DFT results

Formula & Space group & Case & Functional & Remark & Result \\
\hline
rutile GeO$_2$ & P4$_2$/mnm & nearest-neighbor Si$_{\mathrm{Ge}}$–V$_{\mathrm{Ge}}$ pair, charge -2, spin 1, about C1 symmetry, nucleus: O with 2 Ge at 1.90 to 1.91 Å, with the most spin & PBEsol on HSE06 geometries & the sign means little, as η is near 1 & ¹⁷O quadrupolar coupling constant C$_Q$ -6.80 MHz \\
amorphous In-Zn mixed oxide with a molar In-to-Zn ratio of 1:1 & - & O atom (bonded to 3 In and 2 Zn at 2.09 to 2.32 Å), melt-quench model no. 6, without defects & HSE06 on r2SCAN geometries & such values missed their lab check; a learned potential made the glass & C_Q (e²qQ/h) of ¹⁷O 1.05 MHz \\